First-principles data

1. amorphous multicomponent oxide with In, Ga and Zn cations in a mole ratio of 1:2:1, O atom (bonded to 2 In and 1 Ga; 2.63 Å from the defect) at an O vacancy (charge +2; the missing O was bonded to 2 In and 1 Ga; nearest metals Ga at 2.0 Å, In at 2.0 Å, In at 2.9 Å, In at 3.4 Å and Ga at 3.5 Å): LAK on r2SCAN geometries (remark: such values missed their lab check; a learned potential made the glass; includes a lasting rearrangement of the glass) ¹⁷O quadrupole coupling C_Q (eQV_zz/h) 5.35 MHz